Computed values

HSE06 run on chalcopyrite magnesium germanium arsenide, under biaxial strain of +1.2% in the (100) plane finished: computed band gap = 1.48 eV
r²SCAN run on trigonal Pd2TeSe6 (P-31m, trigonal) finished: formation energy = -0.17 eV/atom
PBEsol+D3(BJ) run on triclinic C6H4BrAsO2 (P1, triclinic), under 2 GPa finished: mean electron effective mass = 1.42 m_e
PET-MAD-S 1.6 (machine-learned potential) run on Cs2HgF6 (Fm-3m) finished: formation energy = -2.00 eV/atom
PET-MAD-S 1.6 (machine-learned potential) run on orthorhombic Ga3CuAgNi3 (Pmm2, orthorhombic), under biaxial strain of -0.75% in the (100) plane finished: energy relative to the unstrained cell = 0.804 meV/atom, mean in-plane stress, positive in tension = -1.345 GPa
LDA run on tetragonal SnU (I4_1/amd, tetragonal) (remark: doubtful: it includes the strain energy of another functional's geometry) finished: energy relative to the P4/mmm structure = 13.06 meV/atom
DD-r2SCANH run on cubic TaBiCa2O6 (Fm-3m, cubic) finished: computed smallest direct gap = 3.502 eV
PET-OMat-S (machine-learned potential) run on rhombohedral In4Rh3 (R-3m, rhombohedral) finished: shear modulus (Hill average) = 48.29 GPa, Young's modulus (Hill average) = 127.4 GPa, elastic constant C11 = 186.1 GPa, elastic constant C12 = 89.80 GPa, elastic constant C13 = 80.13 GPa, elastic constant C33 = 182.5 GPa
r²SCAN run on tetragonal Sn3Hg5 (P4/mmm, tetragonal) (remark: doubtful) finished: density of states within about 0.2 eV of the Fermi level = 0.400 states/eV per atom
SevenNet-0 (machine-learned potential) run on rhombohedral ZnHgSTe (R3m, rhombohedral) finished: shear modulus (Hill average) = 13.73 GPa, Young's modulus (Hill average) = 37.38 GPa, elastic constant C11 = 65.22 GPa, elastic constant C12 = 34.74 GPa, elastic constant C13 = 32.04 GPa, elastic constant C33 = 77.27 GPa
WC run on tetragonal Zn5RuSc (P4/mmm, tetragonal), with the lattice vectors of ScRuAl5 finished: computed band gap = 0.00 eV
vdW-DF-cx run on tetragonal Ga5As2Sb3 (I-4m2, tetragonal) (remark: doubtful: it includes the strain energy of another functional's geometry) finished: formation energy = -0.17 eV/atom
vdW-DF-cx run on tetragonal AlRh2W (P4/mmm, tetragonal), under biaxial strain of -2% in the (100) plane finished: density of states within about 0.2 eV of the Fermi level = 0.295 states/eV per atom, mean Fermi velocity = 6.233 10⁵ m/s
PBEsol run on orthorhombic PtPdFeMg (Pmm2, orthorhombic) finished: density of states within about 0.4 eV of the Fermi level = 0.677 states/eV per atom, spin polarisation near the Fermi level = -60.83 %, largest spin moment on one atom = 3.061 μB, energy relative to the Pmmm order = -2.293 meV/atom
r2SCAN+D3(BJ) run on C20H16Br2 (P-1), +1.5% biaxial strain in the (001) plane, other dimensions held (remark: doubtful) finished: mean electron effective mass = 1.61 m_e
WC run on monoclinic ZnRhCa2O6 (C2/m, monoclinic) finished: net magnetic moment = 0.26 μB/atom
r2SCAN+rVV10 run on monoclinic GaNCl (C2/m, monoclinic) (remark: doubtful) finished: volume = 25.6 Å³/atom
PBEsol run on V3Co7 (C2/m), +0.5% biaxial strain in the (100) plane finished: density of states within about 0.2 eV of the Fermi level = 0.978 states/eV per atom, energy relative to the unstrained cell = 0.812 meV/atom, mean in-plane stress, positive in tension = 2.453 GPa
HSE06 run on Li2YScS4 (P2/m) finished: computed band gap = 2.58 eV
r²SCAN run on trigonal HgZnSSe (P3m1, trigonal), under biaxial strain of -4.5% in the (10-10) plane (remark: without LO-TO splitting) finished: highest zone-center phonon frequency = 321 cm-1
HSE06 run on hexagonal Na3Ca3Sb2Bi (P-62m, hexagonal) finished: computed smallest direct gap = 1.161 eV, hole mass (harmonic mean over directions) = 0.282 m_e
MACE-MPA-0 (machine-learned potential) run on hexagonal AuSbO2 (P6_3/mmc, hexagonal) finished: shear modulus (Hill average) = 15.41 GPa, Young's modulus (Hill average) = 43.20 GPa, elastic constant C11 = 80.78 GPa, elastic constant C12 = 54.49 GPa, elastic constant C13 = 66.30 GPa, elastic constant C33 = 180.3 GPa
r²SCAN run on trigonal Ba3SSe2 (P-3m1, trigonal) finished: mean electron effective mass = 0.43 m_e
HSE06 run on tetragonal FeRh4La2As3 (P-4m2, tetragonal) finished: net magnetic moment = 0.33 μB/atom
SevenNet-0 (machine-learned potential) run on orthorhombic NiGe3S4 (Pmmm, orthorhombic) finished: formation energy = -0.10 eV/atom
HSE06 run on pyrochlore calcium pyrotantalate, +0.5% strain applied along the [110] axis finished: density = 6.449 g/cm³, mean distance to the nearest neighbour = 2.051 Å, shortest distance from O to its first shell of neighbours = 1.971 Å, longest distance from O to its first shell of neighbours = 2.265 Å, mean transverse strain = -0.107 %
SevenNet-l3i5 (machine-learned potential) run on orthorhombic Ir3Mn (Cmcm, orthorhombic) finished: formation energy = -0.16 eV/atom
PET-MAD-S 1.6 (machine-learned potential) run on trigonal MgCaSrH6 (P3m1, trigonal) finished: bulk modulus = 49 GPa
AM05+U run on trigonal MnAs2O6 (P-31m, trigonal), parallel spin alignment finished: volume = 10.6 Å³/atom
SevenNet-l3i5 (machine-learned potential) run on trigonal MnRh5 (P-3m1, trigonal) finished: elastic constant C44 = 85.20 GPa, Poisson's ratio (Hill average) = 0.296, longitudinal speed of sound in a polycrystal = 5.122 km/s, transverse speed of sound in a polycrystal = 2.757 km/s, elastic Debye temperature = 380.7 K
SevenNet-l3i5 (machine-learned potential) run on Si4Ge3Sn (Pmm2) finished: lowest optical phonon at the zone centre (negative if imaginary) = 78.75 cm⁻¹
RS-DDH run on Rb3TcO4 (I-42m), +2% uniaxial strain along [100] finished: computed band gap = 3.38 eV